Calculated properties

## monoclinic Be1 H5 Li1 Mg1 [C2/c]
hybrid DFT (HSE06) results
theoretical minimum direct energy gap: 5.53 eV
bandgap calculated with spin–orbit coupling (SOC): 4.92 eV

## monoclinic Na1 S3 Tl1 U1 [P2₁/m]
hybrid DFT (HSE06) results
theoretical minimum direct energy gap: 1.95 eV